Simulation summary

carbon, substitutional nitrogen (N(C)) in a sheet, substitution level 1/32 by PBE+D3 (remark: doubtful: the moment doesn't fit the electron count, so bands are partly filled on this k-mesh) -> M_tot per cell 0.556 μ_B, maximum spin magnetic moment on a single atom 0.075 μ_B